Simulation summary

Calculations on the (11-20) surface of Th2N2S (P-3m1) (15.9 Å film) with r2SCAN+SOC yield a CBM depth below vacuum of 2.0 eV.

With HSE06, we obtain for the (11-20) surface of ordered Hg$_{0.25}$Zn$_{0.75}$Se (No. 156) (slab thickness = 10.1 Å) a CBM depth below vacuum of 3.9 eV.

Calculations on the (1 0 0) surface of Bi$_{2}$Se$_{2}$Te (No. 71) (slab thickness = 12.7 Å) with PBEsol yield a CBM depth below vacuum of 4.5 eV.

Calculations on the (1 0 0) surface of perovskite-type CdGeO$_{3}$ (slab thickness = 10.6 Å) with r2SCAN+D3(BJ)-ATM yield a CBM depth below vacuum of 4.5 eV.

With LDA, we obtain for a free-standing 2D crystal of ZrSe$_{2}$Br$_{2}$ (No. 2) (2L) a CBM depth below vacuum of 4.7 eV.

Calculations on the (10-10) surface of K$_{2}$CsAt$_{3}$ (No. 164) (slab thickness = 13.5 Å) with PBEsol yield a CBM depth below vacuum of 2.3 eV.

Calculations on the (1 0 0) surface of ordered In$_{0.4}$Ga$_{0.6}$P$_{0.8}$As$_{0.2}$ (No. 44) (slab thickness = 8.0 Å) with HISS yield a CBM depth below vacuum of 3.9 eV.

Calculations on the (0 1 0) surface of BeMgSe$_{2}$ (No. 8) (slab thickness = 5.8 Å) with HSE06 yield a CBM depth below vacuum of 3.2 eV.

With HSE06, we obtain for the (0 1 0) surface of ZnBa$_{2}$AsSb (No. 11) (slab thickness = 11.5 Å) a CBM depth below vacuum of 2.6 eV.

Calculations on the (11-20) surface of Sn$_{2}$GeSe$_{3}$ (No. 156) (slab thickness = 8.2 Å) with r2SCAN yield a CBM depth below vacuum of 3.8 eV.

With HLE17, we obtain for the (10-10) surface of SrBa$_{2}$S$_{3}$ (No. 164) (slab thickness = 7.6 Å) a CBM depth below vacuum of 2.7 eV.

Calculations on the (10-10) surface of Mg$_{2}$K$_{2}$Si$_{2}$O$_{7}$ (No. 162) (slab thickness = 4.4 Å) with SOGGA yield a CBM depth below vacuum of 1.2 eV.

Calculations on the (0 0 1) surface of CdPb$_{2}$Te$_{3}$ (No. 71) (slab thickness = 13.2 Å) with r2SCAN yield a CBM depth below vacuum of 3.9 eV.

Calculations on a sheet of WMoS3Te (Cm) (2 layers) with HSE06@PBE (remark: doubtful) yield a CBM depth below vacuum of 5.1 eV.

With PBEsol, we obtain for the (001) surface of IrPTe (Pbca) (18.3 Å film) a CBM depth below vacuum of 4.4 eV.

With LDA+SOC, we obtain for a free-standing 2D crystal of SbSe$_{2}$ (No. 12) (2L) a CBM depth below vacuum of 4.3 eV.

With LDA, we obtain for neutral sulfur on the selenium site in a sheet of SnSSe (24-atom supercell) a CBM depth below vacuum of 5.4 eV.

Calculations on a sulfur-on-bromine substitution in a sheet of RhBr$_{3}$ (1 out of 24) with r2SCAN+D3(BJ)-ATM yield a CBM depth below vacuum of 5.4 eV.

With r2SCAN+rVV10, we obtain for a free-standing 2D crystal of ZnTeMoO$_{6}$ (No. 18) (1L nanosheet) a CBM depth below vacuum of 4.8 eV.

Calculations on the (11-20) surface of Ga$_{4}$NP$_{2}$Sb (No. 156) (slab thickness = 3.8 Å) with SOGGA yield a CBM depth below vacuum of 3.6 eV.

With HSE06, we obtain for a tellurium-on-phosphorus substitution in a sheet of RhPCl$_{2}$ (1 out of 9) (remark: doubtful) a CBM depth below vacuum of 5.1 eV.

With SOGGA, we obtain for the (1 0 0) surface of AgMgRbTe$_{2}$ (No. 119) (slab thickness = 9.0 Å) a CBM depth below vacuum of 2.7 eV.

Calculations on the (0 0 1) surface of RuTl$_{2}$Cl$_{2}$Br$_{4}$ (No. 12) (slab thickness = 11.7 Å) with HSE06 yield a CBM depth below vacuum of 5.3 eV.

With r2SCAN, we obtain for a (0001) film of Ge3N4 (about 8 Å thick) a CBM depth below vacuum of 5.1 eV.